{"compound": "TiN2", "space_group": "Pnnm, No. 58", "method": "DFT (PBEsol)", "mean density of states in a window of roughly ±0.2 eV centred on E_F [states/eV per atom]": 0.211}
{"compound": "Ti2V2C3", "space_group": "R3m, No. 160", "system": "(0001) in-plane biaxial strain of -1%", "method": "DFT (PBEsol)", "mean density of states in a window of roughly ±0.2 eV centred on E_F [states/eV per atom]": 0.471, "E_strained − E_unstrained [meV per atom]": 3.058, "average of the two in-plane principal stresses (tension taken as positive) [GPa]": -4.680}
{"compound": "PbHgSn2SeS3", "space_group": "Cm, No. 8", "method": "DFT (PBEsol)", "calculated band gap E_g [eV]": 0.00}
{"compound": "BaSrH2Br4", "space_group": "P1, No. 1", "system": "P1 configuration, 50% heteroatomic pairs", "method": "HSE06 hybrid DFT", "atomic volume [Å³/atom]": 29.0}
{"compound": "MnCo7", "space_group": "P-6m2, No. 187", "method": "DFT (PBEsol)", "remark": "doubtful", "G_Hill [GPa]": 128.8, "VRH-averaged elastic modulus E [GPa]": 325.1, "single-crystal elastic constant C11 [GPa]": 409.1, "single-crystal elastic constant C12 [GPa]": 158.0, "single-crystal elastic constant C13 [GPa]": 115.0, "single-crystal elastic constant C33 [GPa]": 451.4}
{"compound": "MgMn2SSe2", "space_group": "Imm2, No. 44", "method": "SCAN+rVV10", "remark": "not the ground state", "net magnetization [μB/atom]": 1.67}
{"compound": "W3Co3Pt2", "space_group": "Pmm2, No. 25", "method": "r2SCAN meta-GGA", "net magnetization [μB/atom]": 0.67}
{"compound": "BeCu2GeS4", "space_group": "I-4, No. 82", "system": "(001) in-plane biaxial strain of -1%", "method": "HSE06 hybrid DFT", "a-axis length [Å]": 5.194, "unit-cell parameter c [Å]": 10.17, "calculated density [g/cm^3]": 4.080, "avg. NN distance r_NN [Å]": 2.171, "smallest first-neighbour distance of beryllium [Å]": 2.107, "maximum distance from Be to its first-shell neighbors [Å]": 2.107}
{"compound": "C7H6N4O", "space_group": "P-1, No. 2", "method": "DFT-LDA", "directionally averaged hole effective mass (harmonic mean) [m₀]": 4.463}
{"compound": "Hf11Mo", "space_group": "Immm", "method": "HSE06 hybrid DFT", "mean density of states in a window of roughly ±0.4 eV centred on E_F [states/eV per atom]": 0.810}
{"compound": "BaMgZn2", "space_group": "R3m, No. 160", "system": "uniaxially strained by +2% along [0001]", "method": "r2SCAN+SOC", "mean density of states in a window of roughly ±0.2 eV centred on E_F [states/eV per atom]": 0.704, "average v_F [10⁵ m/s]": 4.208, "E_strained − E_unstrained [meV per atom]": 1.656, "axial stress under uniaxial loading (tensile positive) [GPa]": 0.897}
{"compound": "BiGaAs2", "space_group": "R3m, No. 160", "method": "rev-vdW-DF2", "heat of formation [eV per atom]": 0.05}
{"compound": "MoCoCu2", "space_group": "P4/mmm, No. 123", "method": "MS1", "calculated band gap E_g [eV]": 0.00}
{"compound": "NaPb2GaO4", "space_group": "I-42m, No. 121", "method": "vdW-DF3-opt1", "atomic volume [Å³/atom]": 17.1}
{"compound": "Sr2Sb2O7", "space_group": "Cmcm, No. 63", "method": "HSE06 hybrid DFT", "calculated band gap E_g [eV]": 0.41, "experiment": "Sr2Sb2O7 (weberite, Imma): band gap 4.0 eV"}
{"compound": "Mo2STe3", "space_group": "P-6m2", "system": "P3m1 order with 12% unlike pairs", "method": "rev-vdW-DF2", "heat of formation [eV per atom]": -0.39}